{"formula": "Ga₅P₃As₂", "sg": "C2", "xc": "AM05", "formation energy [eV per atom]": -0.38}
{"formula": "Sc₂HfZrN₂O₄", "sg": "C2", "xc": "HSE06", "computed smallest direct gap [eV]": 3.933}
{"formula": "La4Pd2Zn2BC", "sg": "I4/mmm", "xc": "r2SCAN", "volume [Å³ per atom]": 23.3}
{"formula": "PdAg", "sg": "P-6m2", "xc": "optB88-vdW", "density of states within about 0.2 eV of the Fermi level [states/eV per atom]": 0.491, "mean Fermi velocity [10⁵ m/s]": 6.412, "Drude plasma energy (mean over directions) [eV]": 6.157, "Drude plasma energy (in the basal plane) [eV]": 6.293, "Drude plasma energy (along c) [eV]": 5.875, "resistivity times mean free path, ρλ (mean over directions) [10⁻¹⁶ Ω m²]": 9.450}